Relaxed structures from a DFT study of Zn on Si's site near the interface of amorphous SiO2 on amorphous InGaZnO4

They can include metastable forms and reference structures, such as a clean host or a free molecule. Learned potentials proposed many of the starting structures, and made any amorphous part.

A periodic cell (Ga20In20O150Si34Zn21, charge +2), relaxed in r2SCAN:
245
Lattice="11 0 0 0 11 0 0 0 26.3236" pbc="T T T"
O 6.56 4.621 0.143
Si 2.896 7.675 0.185
O 7.687 10.139 0.17
Si 9.366 10.181 0.165
O 6.708 1.977 0.288
O 9.829 0.646 0.528
Zn 8.866 2.241 0.558
Zn 0.401 5.727 0.598
Ga 6.286 0.261 0.742
O 2.172 2.419 0.741
O 9.492 6.095 0.741
O 1.351 7.506 0.698
O 6.72 7.474 0.835
In 5.202 6.084 1.029
O 2.488 10.448 0.973
O 9.884 9.075 1.254
O 4.006 7.932 1.383
In 8.575 7.499 1.919
Ga 0.561 8.571 2.144
O 8.91 3.244 2.201
Zn 2.655 3.862 2.174
In 1.838 0.909 2.284
O 0.878 4.729 2.298
O 5.92 10.808 2.453
O 4.141 5.192 2.591
Zn 4.519 9.322 2.637
Ga 10.533 3.577 2.953
O 5.84 2.727 3.126
O 10.45 7.301 3.131
O 0.583 10.293 3.12
O 1.998 8.171 3.29
O 0.364 2.01 3.373
Zn 7.708 2.436 3.449
O 3.014 2.404 3.483
O 3.404 10.703 3.497
O 7.917 8.498 3.641
Zn 3.447 6.933 3.709
Ga 5.418 4.397 3.754
O 6.85 5.559 3.836
Zn 7.255 10.26 3.853
In 4.89 1.102 4.044
Zn 0.584 5.931 4.046
O 8.421 0.788 4.225
O 4.928 8.116 4.234
Ga 2.011 9.761 4.295
O 10.19 4.473 4.58
In 10.503 0.575 4.651
Zn 6.612 7.331 4.832
In 9.656 8.136 4.888
O 2.281 6.013 4.971
Ga 2.425 2.119 5.239
O 6.037 10.803 5.295
O 4.647 4.504 5.432
In 8.222 4.9 5.402
O 1.6 0.482 5.467
O 7.151 3.097 5.552
O 10.519 9.757 5.71
O 2.595 8.962 5.845
O 8.313 6.906 5.852
O 4.136 1.814 5.952
Zn 4.849 9.237 5.973
O 0.04 6.957 6.111
O 9.976 1.797 6.329
O 1.747 3.478 6.332
Ga 3.053 4.91 6.312
In 7.795 1.185 6.358
Zn 10.739 3.597 6.369
Ga 1.772 7.457 6.531
Ga 5.532 3.467 6.738
O 6.069 7.922 6.973
O 9.329 4.746 7.305
In 1.948 10.423 7.344
O 8.131 10.419 7.386
O 2.903 6.332 7.466
O 6.048 1.799 7.629
Ga 9.961 6.538 7.599
Zn 9.99 9.75 7.6
O 4.183 10.111 7.638
Ga 4.425 0.93 7.699
O 6.5 4.871 7.653
O 3.908 3.856 7.903
Ga 7.426 8.784 7.864
O 9.133 8.059 8.25
O 1.431 8.554 8.239
O 2.664 1.211 8.273
Zn 10.242 1.593 8.353
Zn 5.593 6.568 8.37
O 8.395 2.198 8.471
Ga 2.289 2.987 8.46
O 0.21 10.938 8.482
Ga 7.885 4.017 8.615
O 0.45 3.169 8.773
O 0.314 6.062 8.82
Ga 6.732 1.482 9.441
In 2.241 6.904 9.427
O 4.295 7.593 9.511
O 6.81 9.116 9.592
O 4.975 0.7 9.734
Ga 10.72 4.585 9.724
Zn 4.754 4.069 9.836
In 4.719 9.581 9.758
O 6.55 3.308 9.948
O 8.889 4.858 9.956
Zn 0.852 9.584 10.001
O 3.047 3.021 10.252
O 6.273 6.131 10.444
O 3.475 5.525 10.636
O 2.788 10.088 10.743
O 7.634 0.728 10.864
In 8.316 9.678 10.889
O 10.291 10.323 10.904
In 3.086 1.1 10.972
O 1.364 7.968 11.104
Ga 7.908 5.855 11.232
O 0.523 4.948 11.35
Ga 4.762 6.727 11.326
O 9.769 2.509 11.447
Zn 2.349 4.239 11.58
O 8.97 7.294 11.668
In 7.744 2.68 11.829
Ga 10.579 0.891 11.875
O 1.264 1.609 12.017
O 4.765 8.502 12.032
O 5.723 2.536 12.386
In 0.113 6.896 12.357
Zn 10.605 3.806 12.648
O 7.602 4.659 12.61
In 2.696 8.92 12.712
O 7.578 9.519 12.831
O 3.607 1.105 13.05
O 4.534 5.749 13.176
O 2.153 6.879 13.438
O 9.927 0.054 13.459
Si 5.101 1.544 13.542
O 2.432 4.174 13.515
Zn 8.519 7.937 13.523
Ga 5.775 9.208 13.507
O 5.949 0.163 13.682
O 10.251 5.484 13.658
O 10.408 8.39 13.723
O 1.389 10.165 13.732
Zn 7.926 0.227 13.827
In 5.945 4.242 13.892
Si 3.066 5.635 13.948
In 1.937 2.022 14.046
O 8.25 2.142 14.072
O 10.899 2.684 14.179
Si 10.868 9.883 14.153
O 6.693 7.738 14.366
O 4.1 9.23 14.477
O 5.033 2.564 14.777
Si 9.513 2.57 15.024
Si 9.818 5.476 15.204
O 8.696 6.635 15.46
O 9.2 4.052 15.625
O 6.336 5.316 15.552
O 3.242 5.648 15.596
Si 7.04 6.728 15.607
O 10.51 10.042 15.739
O 2.158 2.089 16.042
Si 4.105 9.706 16.04
O 0.176 5.783 16.082
O 5.483 10.525 16.233
O 9.806 1.576 16.263
O 8.013 10.767 16.329
O 2.846 10.593 16.496
Si 9.61 0.021 16.644
Si 3.699 5.16 17.049
O 6.688 7.433 17.013
O 4.225 8.444 17.03
Si 6.631 0.202 17.11
O 4.437 3.775 17.085
Si 2.575 1.054 17.182
O 6.411 1.804 17.167
Si 0.559 5.653 17.613
Si 5.314 7.58 17.847
Si 5.141 2.547 17.864
O 3.927 1.477 18.02
O 2.154 4.957 17.977
O 4.494 6.176 18.007
O 9.993 10.782 18.187
O 1.384 0.932 18.283
O 10.547 4.64 18.34
O 0.7 7.102 18.297
O 6.657 10.646 18.621
Si 0.003 0.702 19.071
O 5.77 3.164 19.242
O 5.827 8.219 19.241
O 10.165 2.09 19.305
O 2.776 8.342 19.519
Si 10.521 3.617 19.613
Si 1.417 7.495 19.704
Si 2.199 4.624 19.754
Si 6.056 9.739 19.804
O 1.065 3.571 20.1
O 3.536 3.918 20.134
O 4.559 10.166 20.274
O 1.846 6.058 20.374
Si 5.117 3.956 20.488
O 0.314 10.99 20.482
O 0.43 8.345 20.647
O 9.592 4.311 20.728
O 5.45 5.515 20.681
Si 3.56 9.011 20.801
O 7.004 9.902 21.088
Si 0.815 9.759 21.395
O 4.32 7.827 21.596
O 2.41 9.743 21.674
O 5.415 3.156 21.852
Si 5.296 6.566 21.935
O 6.841 7.106 22.034
O 8.032 2.966 22.282
Si 9.206 4.061 22.272
Si 7.033 10.454 22.619
O 6.376 0.931 22.755
Si 6.564 2.52 22.783
O 0.113 9.836 22.833
O 9.191 8.066 22.899
O 8.704 5.438 23.014
O 8.606 10.646 22.995
O 2.583 2.781 23.056
O 10.508 3.59 23.103
Si 8.045 6.951 23.055
O 4.822 5.836 23.262
Si 9.671 9.526 23.447
O 6.315 9.428 23.615
O 6.423 3.129 24.281
O 2.689 3.253 24.251
Zn 3.918 4.952 24.584
O 7.53 6.975 24.611
Si 10.774 3.505 24.709
O 0.561 2.092 24.98
O 2.882 0.692 25.06
O 9.778 9.534 25.056
O 0.631 4.721 25.304
O 9.278 3.48 25.411
O 3.046 8.858 25.375
Si 2.084 2.025 25.506
In 6.484 8.682 25.455
In 8.326 5.339 25.621
Si 5.954 3.217 25.828
O 4.377 3.469 25.91
Si 3.33 10.375 25.939
O 3.511 6.239 25.989
O 4.984 10.372 26.094

A periodic cell (Ga20In20O150Si34Zn21), relaxed in r2SCAN:
245
Lattice="11 0 0 0 11 0 0 0 26.3236" pbc="T T T"
O 7.679 10.088 0.122
Si 2.857 7.619 0.223
Si 9.355 10.09 0.175
O 6.806 1.954 0.391
Zn 8.999 2.165 0.414
O 4.57 3.636 0.433
O 9.876 0.523 0.579
O 2.147 2.27 0.643
Ga 6.3 0.227 0.702
Zn 0.347 5.708 0.657
O 1.293 7.492 0.703
In 5.173 5.861 0.847
O 6.607 7.423 0.855
O 9.421 5.953 0.977
O 2.496 10.308 0.985
O 9.808 8.957 1.258
O 3.959 7.825 1.419
Zn 3.014 3.727 1.827
In 8.453 7.394 1.999
O 9.175 3.082 2.124
Ga 0.511 8.546 2.149
In 1.884 0.855 2.208
O 1.058 4.676 2.215
O 5.954 10.778 2.429
O 4.249 5.253 2.648
Zn 4.556 9.273 2.584
Ga 10.733 3.554 2.926
O 0.578 10.298 3.087
Zn 7.834 2.369 3.241
O 5.993 2.763 3.191
O 10.446 7.265 3.156
O 3.158 2.348 3.309
O 1.948 8.131 3.311
O 3.441 10.649 3.465
O 0.601 2.049 3.564
Zn 3.499 6.921 3.596
O 7.926 8.482 3.711
Ga 5.521 4.445 3.761
O 6.982 5.589 3.846
Zn 0.706 5.946 3.943
Zn 7.268 10.254 3.862
In 4.918 1.115 3.957
O 8.462 0.786 4.189
O 4.964 8.12 4.228
Ga 2.034 9.745 4.269
O 10.3 4.474 4.528
In 10.532 0.559 4.652
Zn 6.638 7.313 4.898
In 9.705 8.113 4.9
Ga 2.346 2.127 5.012
O 2.345 6.045 4.966
In 8.353 4.879 5.343
O 6.055 10.862 5.286
O 1.641 0.442 5.43
O 4.736 4.559 5.443
O 7.198 3.163 5.674
O 10.54 9.752 5.719
O 4.08 1.837 5.803
O 2.626 8.957 5.835
O 8.412 6.866 5.932
Zn 4.85 9.235 5.911
O 0.089 6.961 6.129
O 1.789 3.461 6.231
In 7.799 1.215 6.327
O 9.992 1.812 6.298
Zn 10.803 3.593 6.343
Ga 3.092 4.886 6.269
Ga 1.834 7.424 6.48
Ga 5.606 3.541 6.76
O 6.098 7.921 6.935
O 9.375 4.721 7.314
In 1.94 10.421 7.313
O 8.142 10.433 7.344
Ga 4.397 0.949 7.433
O 2.914 6.289 7.468
O 5.996 1.806 7.628
Ga 9.946 6.558 7.562
Zn 10.001 9.772 7.606
O 4.235 10.132 7.586
O 6.5 4.913 7.753
Ga 7.446 8.799 7.825
O 3.925 3.839 7.872
O 2.724 1.192 8.234
O 1.49 8.567 8.246
Zn 10.243 1.605 8.318
O 9.144 8.087 8.272
O 8.376 2.177 8.447
Ga 2.326 2.956 8.429
Zn 5.618 6.604 8.379
O 0.23 10.961 8.465
Ga 7.918 4.002 8.597
O 0.49 3.183 8.726
O 0.292 6.107 8.833
Ga 6.688 1.465 9.435
In 2.252 6.906 9.404
O 4.315 7.61 9.507
O 6.809 9.119 9.548
Ga 10.748 4.594 9.686
In 4.712 9.611 9.691
Zn 4.768 4.07 9.795
O 5.002 0.673 9.862
O 6.555 3.295 9.95
O 8.911 4.803 9.973
Zn 0.892 9.583 9.987
O 3.06 3.015 10.235
O 6.305 6.156 10.471
O 3.508 5.527 10.627
O 7.671 0.734 10.835
In 8.327 9.697 10.815
O 2.795 10.085 10.754
O 10.313 10.288 10.902
In 3.155 1.096 10.977
O 1.402 7.941 11.115
Ga 7.936 5.83 11.231
O 0.546 4.924 11.332
Ga 4.78 6.736 11.319
O 9.794 2.479 11.449
Zn 2.378 4.238 11.564
O 9.013 7.249 11.662
Ga 10.611 0.862 11.848
In 7.758 2.683 11.779
O 1.299 1.573 12.014
O 4.763 8.477 12.061
In 0.13 6.872 12.339
O 5.756 2.529 12.413
Zn 10.622 3.787 12.626
O 7.628 4.641 12.616
In 2.704 8.904 12.698
O 7.577 9.501 12.757
O 3.639 1.108 13.078
O 4.546 5.733 13.203
O 9.957 0.04 13.45
O 2.448 4.162 13.509
O 2.163 6.864 13.465
Zn 8.527 7.94 13.472
Ga 5.793 9.209 13.493
Si 5.135 1.542 13.573
O 5.98 0.152 13.692
Zn 7.952 0.23 13.697
O 10.273 5.462 13.659
O 10.413 8.365 13.713
O 1.405 10.126 13.763
In 5.966 4.222 13.895
In 1.957 2.018 14.032
Si 3.077 5.619 13.963
O 8.277 2.123 14.058
Si 10.873 9.855 14.147
O 10.927 2.679 14.174
O 6.739 7.771 14.393
O 4.131 9.246 14.492
O 5.078 2.545 14.821
Si 9.538 2.545 15.005
Si 9.825 5.454 15.198
O 6.338 5.326 15.546
O 8.71 6.607 15.486
O 9.219 4.023 15.622
O 3.225 5.622 15.624
Si 7.058 6.729 15.614
O 10.476 9.999 15.729
O 2.186 2.104 16.034
Si 4.128 9.737 16.044
O 0.175 5.771 16.09
O 9.841 1.548 16.242
O 5.473 10.601 16.269
O 8.005 10.788 16.387
O 2.85 10.601 16.497
Si 9.608 0.002 16.637
O 6.694 7.41 17.034
O 4.258 8.48 17.042
Si 3.667 5.171 17.09
Si 6.633 0.242 17.156
Si 2.59 1.067 17.172
O 4.424 3.795 17.16
O 6.422 1.846 17.275
Si 0.514 5.677 17.631
Si 5.124 2.567 17.944
Si 5.319 7.59 17.86
O 3.923 1.48 18.043
O 2.097 4.979 18.02
O 4.458 6.209 18.031
O 10.028 10.756 18.173
O 1.399 0.949 18.27
O 0.656 7.138 18.296
O 10.468 4.704 18.369
O 6.658 10.653 18.656
Si 0.009 0.721 19.034
O 10.156 2.1 19.196
O 5.83 8.226 19.258
O 5.682 3.172 19.358
O 2.737 8.375 19.512
Si 10.401 3.626 19.6
Si 1.365 7.549 19.701
Si 2.091 4.668 19.806
Si 6.043 9.749 19.831
O 0.92 3.661 20.167
O 3.428 3.96 20.173
O 4.534 10.186 20.252
O 1.773 6.122 20.401
O 0.312 0.064 20.472
Si 4.995 3.954 20.599
O 9.3 4.141 20.646
O 0.385 8.424 20.626
O 5.372 5.502 20.817
Si 3.529 9.045 20.79
O 6.963 9.916 21.132
Si 0.784 9.827 21.39
O 4.299 7.869 21.581
O 2.381 9.776 21.665
O 5.175 3.13 21.959
Si 5.303 6.647 21.997
O 6.849 7.157 22.046
Si 9.021 4.031 22.24
O 7.729 3.113 22.499
Si 6.977 10.462 22.674
O 6.279 0.916 22.779
O 9.197 8.133 22.817
O 0.074 9.93 22.816
O 10.377 3.514 22.937
O 8.744 5.505 22.876
Si 6.29 2.512 22.953
Si 8.086 6.989 23.042
O 8.548 10.681 23.056
O 4.872 6.066 23.414
Si 9.646 9.565 23.449
O 6.286 9.401 23.649
O 2.029 4.077 23.953
Zn 3.388 5.322 24.192
O 2.931 2.949 24.335
O 5.913 2.929 24.465
Si 10.692 3.522 24.544
O 7.701 6.985 24.629
O 2.737 0.513 25.017
O 0.524 2.19 24.952
O 9.798 9.494 25.048
O 9.15 3.255 25.18
O 10.901 5.012 25.193
Si 2.08 1.971 25.361
O 3.064 8.76 25.376
In 6.474 8.579 25.465
In 8.627 5.294 25.566
Si 3.302 10.29 25.927
O 3.386 6.174 25.971
Si 5.964 3.234 26.06
O 4.958 10.357 26.09
O 6.783 4.633 26.315

A periodic cell (Ga20In20O150Si34Zn21, net moment 2 μB), relaxed in r2SCAN:
245
Lattice="11 0 0 0 11 0 0 0 26.3236" pbc="T T T"
O 6.341 4.256 0.089
Si 9.309 10.044 0.109
Si 2.867 7.372 0.219
O 7.69 9.856 0.242
O 4.574 10.281 0.172
O 6.781 1.616 0.267
O 6.724 7.035 0.338
O 4.306 2.602 0.385
Zn 8.721 2.116 0.522
O 9.825 0.504 0.633
Zn 0.233 5.543 0.573
Ga 6.204 10.898 0.693
O 1.693 2.124 0.783
O 9.352 5.905 0.757
O 1.331 7.189 0.761
O 1.887 10.019 1.001
In 5.179 5.774 1.116
O 9.979 8.927 1.091
O 3.97 7.649 1.442
In 8.48 7.503 1.629
In 0.699 0.579 1.738
Zn 2.429 3.458 2.057
Ga 0.595 8.423 2.059
O 8.795 3.115 2.169
O 0.692 4.529 2.24
O 3.671 4.989 2.445
O 5.929 10.626 2.479
Zn 4.472 9.208 2.576
Ga 10.374 3.446 2.974
O 6.185 5.48 3.04
O 10.4 7.202 3.05
O 5.742 2.569 3.106
O 0.338 10.108 3.244
O 0.245 1.876 3.341
O 1.946 8.106 3.302
O 7.814 8.426 3.339
O 3.389 10.591 3.43
Zn 7.582 2.428 3.451
Zn 3.353 6.777 3.463
Ga 4.901 4.129 3.588
O 3.136 2.618 3.682
Zn 0.506 5.778 3.822
Zn 7.312 10.212 3.788
In 4.821 0.944 3.987
O 8.382 0.793 4.207
Zn 6.44 7.062 4.171
Ga 1.977 9.769 4.197
O 4.78 8.02 4.264
O 10.121 4.354 4.612
In 10.443 0.505 4.737
In 9.479 7.987 4.742
O 2.167 5.87 4.875
Ga 2.425 2.036 5.244
O 7.954 6.709 5.336
O 6.115 10.716 5.308
O 4.663 4.514 5.41
O 1.525 0.434 5.489
O 7.123 3.038 5.501
In 8.203 4.77 5.614
O 9.845 9.742 5.685
O 2.287 8.937 5.824
O 4.141 1.698 5.966
Zn 5.038 9.092 5.974
O 10.894 6.997 6.101
Ga 1.722 7.255 6.129
In 7.722 1.042 6.3
Ga 3.056 4.843 6.299
O 9.918 1.77 6.374
O 1.756 3.395 6.403
Zn 10.759 3.554 6.385
Ga 5.528 3.416 6.694
O 6.16 7.952 7.166
O 2.763 6.337 7.346
O 9.409 4.791 7.359
In 1.992 10.35 7.364
O 6.075 1.781 7.6
O 6.583 4.816 7.592
Zn 9.914 9.753 7.593
O 4.196 10.023 7.578
Ga 4.465 0.845 7.692
Ga 10.089 6.545 7.717
O 8.029 10.591 7.799
O 3.926 3.85 7.878
Ga 7.423 8.861 8.065
O 9.118 8.03 8.189
O 2.695 1.146 8.297
Zn 10.212 1.58 8.38
Ga 2.303 2.928 8.435
Zn 5.755 6.543 8.429
O 0.169 10.922 8.426
O 8.432 2.252 8.544
O 1.423 8.654 8.468
Ga 7.878 4.017 8.704
O 0.465 3.126 8.819
O 0.382 6.029 8.907
Ga 6.824 1.423 9.388
In 2.296 6.929 9.363
O 4.339 7.564 9.492
O 5.044 0.647 9.683
Zn 4.756 4.032 9.837
Ga 10.751 4.533 9.791
O 6.865 9.041 9.824
In 4.757 9.545 9.808
O 6.54 3.274 9.941
O 8.926 4.902 9.971
Zn 0.836 9.593 10.046
O 3.067 3.003 10.231
O 6.337 6.111 10.42
O 3.492 5.511 10.59
O 2.853 10.11 10.805
O 7.664 0.746 10.891
O 10.369 10.423 10.943
In 3.139 1.113 11.01
In 8.387 9.754 11.025
O 1.407 8.002 11.124
Ga 7.963 5.893 11.269
Ga 4.804 6.7 11.306
O 0.545 4.96 11.404
O 9.794 2.568 11.47
Zn 2.365 4.234 11.572
O 9.037 7.321 11.708
In 7.75 2.668 11.835
Ga 10.647 0.985 11.956
O 1.333 1.686 12.049
O 4.834 8.506 11.995
O 5.733 2.588 12.393
In 0.202 6.931 12.411
O 7.685 4.657 12.612
Zn 10.526 3.912 12.7
In 2.78 8.969 12.747
O 7.718 9.557 12.978
O 3.643 1.151 13.086
O 4.651 5.742 13.063
O 2.279 6.914 13.385
O 9.995 0.113 13.503
Si 5.152 1.565 13.55
O 2.542 4.22 13.504
Ga 5.879 9.204 13.46
O 6.01 0.188 13.599
Zn 8.616 7.916 13.593
O 10.335 5.573 13.748
O 10.496 8.446 13.755
O 1.457 10.204 13.758
In 6.022 4.237 13.937
Si 3.212 5.679 13.903
Zn 7.967 0.271 14.016
In 1.994 2.126 14.09
O 8.299 2.199 14.12
O 10.935 2.761 14.168
Si 10.937 9.941 14.199
O 6.689 7.652 14.251
O 4.257 9.235 14.466
O 5.141 2.538 14.818
Si 9.573 2.656 15.053
Si 9.863 5.574 15.297
O 8.714 6.737 15.435
O 3.541 5.765 15.481
O 6.475 5.293 15.572
Si 7.053 6.757 15.568
O 9.241 4.13 15.652
O 10.553 10.113 15.783
Si 4.264 9.814 15.995
O 2.104 2.181 16.094
O 0.101 5.929 16.248
O 5.625 10.662 16.216
O 3.02 10.775 16.224
O 9.931 1.671 16.272
O 8.088 10.964 16.351
Si 9.698 0.137 16.694
O 6.677 7.552 16.911
O 4.494 3.879 17.049
Si 3.694 5.257 17.023
Si 2.668 1.091 17.117
O 4.285 8.642 17.09
Si 6.7 0.357 17.179
O 6.443 1.943 17.385
O 2.197 5.111 17.628
Si 0.721 5.761 17.726
Si 5.345 7.667 17.828
O 3.953 1.565 18.007
Si 5.105 2.711 17.961
O 4.555 6.272 17.959
O 1.595 0.552 18.197
O 10.048 10.938 18.249
O 0.827 7.253 18.349
O 10.737 4.865 18.646
O 6.796 10.674 18.628
Si 0.24 0.762 19.016
O 10.827 2.304 18.98
O 5.926 8.255 19.221
O 5.497 3.385 19.395
O 2.884 8.36 19.613
Si 10.666 3.686 19.755
Si 1.443 7.638 19.786
Si 6.147 9.772 19.791
O 4.65 10.264 20.181
O 3.248 4.226 20.369
O 0.44 0.281 20.537
O 9.253 3.621 20.559
O 0.482 8.681 20.564
Si 4.815 4.101 20.69
O 1.617 6.311 20.66
Si 3.657 9.15 20.805
O 0.792 3.874 20.883
O 5.346 5.577 21.11
O 7.051 9.882 21.108
Si 2.025 4.857 21.235
Si 0.935 10.005 21.393
O 4.492 8.077 21.674
O 2.532 9.943 21.657
O 5.071 3.134 21.957
O 7.042 7.304 21.96
Si 9.02 4.049 22.094
O 9.11 5.666 22.121
Si 5.468 6.851 22.111
O 6.5 1.036 22.495
O 7.592 3.512 22.641
Si 7.126 10.553 22.59
Si 8.412 6.966 22.732
O 9.397 8.234 22.74
O 2.401 5.013 22.759
O 0.251 10.063 22.843
Si 6.269 2.576 22.856
O 8.713 10.784 22.877
O 10.183 3.533 23.087
Si 9.783 9.682 23.351
O 5.229 6.61 23.692
O 6.468 9.695 23.783
O 8.043 6.69 24.306
O 5.85 2.691 24.405
Si 10.671 3.458 24.618
Zn 2.577 4.888 24.581
O 0.57 2.109 24.766
In 6.314 7.964 24.812
O 3.054 3.037 24.968
O 9.813 9.666 24.961
O 2.527 0.394 25.21
O 0.549 4.714 25.169
Si 2.022 1.914 25.505
O 9.257 3.403 25.487
O 2.945 8.612 25.476
In 8.066 5.176 25.71
Si 5.744 2.779 25.997
O 3.427 5.965 25.96
Si 2.999 10.132 26.114

A periodic cell (Ga20In20O150Si34Zn21, charge -2), relaxed in r2SCAN:
245
Lattice="11 0 0 0 11 0 0 0 26.3236" pbc="T T T"
O 6.46 4.295 0.14
Si 9.245 10.014 0.107
Si 2.885 7.272 0.172
O 7.613 9.852 0.153
O 4.479 10.309 0.159
O 6.701 1.627 0.306
O 6.755 7.032 0.41
Zn 8.654 2.097 0.528
Zn 0.301 5.441 0.53
O 9.735 0.462 0.682
O 1.727 2.002 0.662
O 4.361 2.966 0.668
O 9.419 5.845 0.744
O 1.339 7.128 0.714
Ga 6.135 10.903 0.667
O 1.802 9.922 0.948
In 5.2 5.715 1.136
O 9.924 8.884 1.066
O 4.001 7.607 1.37
In 0.681 0.557 1.688
In 8.53 7.393 1.68
Zn 2.739 3.324 1.81
Ga 0.625 8.413 1.972
O 8.884 3.103 2.165
O 0.831 4.481 2.192
O 5.913 10.577 2.449
O 3.735 5.043 2.547
Zn 4.449 9.16 2.523
Ga 10.498 3.434 2.921
O 10.438 7.177 3.026
O 6.303 5.438 3.092
O 5.811 2.542 3.213
O 1.967 8.076 3.238
O 0.326 10.071 3.211
O 0.289 1.834 3.32
O 7.85 8.405 3.34
Zn 7.652 2.418 3.417
O 3.376 10.551 3.372
Zn 3.381 6.772 3.52
O 3.173 2.562 3.608
Ga 4.972 4.119 3.609
Zn 0.643 5.783 3.722
Zn 7.305 10.186 3.76
In 4.805 0.909 3.959
O 8.38 0.767 4.171
Zn 6.479 7.06 4.187
O 4.814 8.011 4.245
Ga 1.97 9.73 4.158
O 10.218 4.365 4.556
In 10.441 0.489 4.71
In 9.539 7.989 4.722
O 2.171 5.917 4.937
Ga 2.405 2.01 5.154
O 6.12 10.699 5.287
O 1.509 0.406 5.445
O 4.668 4.491 5.424
O 8.006 6.723 5.364
O 7.173 3.086 5.548
In 8.307 4.773 5.47
O 9.806 9.749 5.684
O 2.335 8.925 5.788
O 4.081 1.615 5.922
Zn 5.018 9.097 5.951
O 10.902 7.027 6.135
In 7.73 1.05 6.26
O 9.898 1.798 6.302
Ga 3.048 4.825 6.285
Ga 1.725 7.288 6.262
O 1.768 3.365 6.358
Zn 10.779 3.548 6.351
Ga 5.585 3.474 6.715
O 6.139 7.957 7.151
O 9.389 4.799 7.325
In 1.963 10.347 7.336
O 2.787 6.283 7.395
Ga 4.446 0.852 7.64
O 6.059 1.791 7.554
Zn 9.914 9.757 7.601
O 4.193 10.021 7.574
O 6.545 4.859 7.658
Ga 10.06 6.556 7.715
O 7.991 10.618 7.801
O 3.93 3.811 7.87
Ga 7.408 8.873 8.03
O 9.092 8.041 8.207
O 2.697 1.128 8.319
Zn 10.226 1.576 8.313
Ga 2.307 2.91 8.412
Zn 5.738 6.558 8.433
O 1.433 8.592 8.381
O 0.177 10.932 8.372
O 8.438 2.257 8.512
Ga 7.904 4.029 8.651
O 0.473 3.144 8.781
O 0.352 6.05 8.92
Ga 6.838 1.411 9.328
In 2.292 6.934 9.382
O 4.346 7.566 9.511
O 5.054 0.656 9.659
Zn 4.759 4.023 9.803
Ga 10.766 4.532 9.778
O 6.851 9.037 9.8
In 4.751 9.558 9.753
O 6.549 3.267 9.914
O 8.934 4.873 9.969
Zn 0.882 9.58 10.024
O 3.058 3.007 10.228
O 6.359 6.131 10.448
O 3.522 5.506 10.6
O 2.871 10.102 10.8
O 7.66 0.753 10.856
O 10.367 10.394 10.929
In 3.15 1.109 10.975
In 8.387 9.768 10.96
O 1.452 7.974 11.152
Ga 7.988 5.886 11.262
Ga 4.821 6.705 11.315
O 0.554 4.938 11.403
O 9.797 2.545 11.477
Zn 2.386 4.244 11.573
O 9.071 7.296 11.717
In 7.743 2.688 11.751
Ga 10.647 0.95 11.921
O 1.336 1.641 12.042
O 4.837 8.499 12.022
O 5.756 2.607 12.397
In 0.222 6.924 12.413
O 7.725 4.647 12.611
Zn 10.508 3.904 12.69
In 2.781 8.949 12.738
O 7.718 9.564 12.922
O 3.664 1.173 13.068
O 4.675 5.744 13.091
O 2.295 6.905 13.432
O 10.021 0.113 13.511
Si 5.169 1.584 13.547
O 2.566 4.215 13.509
Ga 5.886 9.224 13.454
O 6.026 0.202 13.597
Zn 8.626 7.939 13.567
O 10.357 5.566 13.753
O 10.503 8.443 13.777
O 1.476 10.181 13.796
Zn 7.993 0.293 13.918
In 6.064 4.236 13.938
Si 3.233 5.671 13.924
In 1.999 2.121 14.061
O 8.315 2.199 14.131
O 10.953 2.776 14.172
Si 10.947 9.937 14.219
O 6.729 7.711 14.3
O 4.276 9.273 14.482
O 5.168 2.545 14.825
Si 9.59 2.657 15.051
Si 9.882 5.569 15.298
O 3.554 5.752 15.507
O 8.743 6.737 15.451
O 6.488 5.321 15.567
Si 7.087 6.776 15.59
O 9.247 4.13 15.653
O 10.542 10.12 15.804
Si 4.288 9.846 16.008
O 2.154 2.194 16.065
O 5.623 10.734 16.237
O 9.964 1.684 16.278
O 0.122 5.903 16.253
O 3.02 10.768 16.28
O 8.091 0.001 16.412
Si 9.702 0.159 16.715
O 6.725 7.538 16.959
Si 2.679 1.12 17.122
O 4.511 3.905 17.103
Si 3.704 5.279 17.056
O 4.346 8.666 17.093
Si 6.702 0.402 17.215
O 6.446 1.986 17.458
O 2.207 5.144 17.666
Si 0.726 5.791 17.743
Si 5.381 7.686 17.853
O 3.95 1.587 18.034
Si 5.098 2.738 18.032
O 4.567 6.304 17.98
O 1.574 0.638 18.193
O 0.82 7.314 18.297
O 10.055 10.989 18.276
O 10.732 4.92 18.681
O 6.77 10.704 18.659
Si 0.235 0.834 19.039
O 10.805 2.37 19.04
O 5.941 8.284 19.251
O 5.444 3.398 19.482
O 2.875 8.392 19.609
Si 1.418 7.689 19.749
Si 10.637 3.76 19.815
Si 6.126 9.806 19.826
O 4.621 10.277 20.2
O 3.198 4.276 20.433
O 0.458 8.747 20.513
O 0.465 0.341 20.551
O 9.193 3.696 20.574
O 1.555 6.349 20.584
Si 4.753 4.12 20.78
Si 3.638 9.152 20.826
O 0.741 3.96 20.958
O 7.013 9.96 21.149
O 5.322 5.582 21.205
Si 1.985 4.957 21.298
Si 0.918 10.038 21.389
O 4.48 8.085 21.689
O 2.508 9.938 21.676
O 4.989 3.14 22.04
O 7.039 7.311 21.966
Si 8.948 4.048 22.134
O 9.095 5.661 22.232
Si 5.462 6.879 22.18
O 6.453 1.085 22.625
Si 7.083 10.602 22.648
O 7.499 3.561 22.686
O 9.381 8.271 22.71
O 2.364 5.25 22.784
Si 8.399 7 22.766
O 0.214 10.095 22.826
O 8.676 10.819 22.912
Si 6.177 2.625 22.982
O 10.097 3.42 23.068
Si 9.755 9.711 23.354
O 5.268 6.69 23.767
O 6.422 9.7 23.795
O 8.063 6.783 24.353
O 5.742 2.772 24.523
Zn 2.572 4.686 24.538
O 2.835 2.825 24.635
Si 10.568 3.325 24.611
O 0.329 1.908 24.814
In 6.346 8.026 24.931
O 9.794 9.668 24.961
O 2.382 0.231 25.101
O 0.466 4.567 25.141
Si 1.9 1.788 25.336
O 9.134 3.339 25.444
O 2.952 8.525 25.437
In 8.118 5.192 25.676
O 3.412 5.842 25.955
Si 5.678 2.874 26.142
Si 2.923 10.05 26.056
